HI adsorbed on the (110) face of molybdenum already covered with 2.3 cyclopentadienyl ligands per square nanometer, simulation cell of 1.75 nm² in the surface plane
functional: r2SCAN+rVV10//rev-vdW-DF2
remark: the same calculation in rev-vdW-DF2 missed its lab check on clean surfaces; an adsorbed state may be short-lived; the clean surface's cell may differ in width
change in adsorption energy from the clean surface (positive if weaker): 0.04 eV

H2O adsorbed on Ru(0001) precovered with 1.9 (Cp) per nm², 1.59 nm² cell
functional: rev-vdW-DF2
remark: this method missed its lab check on clean surfaces; the clean surface's cell may differ in width
change in adsorption energy from the clean surface (positive if weaker): 0.10 eV

Rh(CO)₂ adsorbed on the Rh(111) surface precovered with 9.9 × 10^14 O atoms/cm², simulation cell of 1.01 nm² in the surface plane
functional: r2SCAN+rVV10//rev-vdW-DF2
remark: the same calculation in rev-vdW-DF2 missed its lab check on clean surfaces; a ligand is bound by another atom than usual; the search may have missed a lower arrangement of the layer; the slab's lower magnetic state isn't used
change in adsorption energy from the clean surface (positive if weaker): 1.15 eV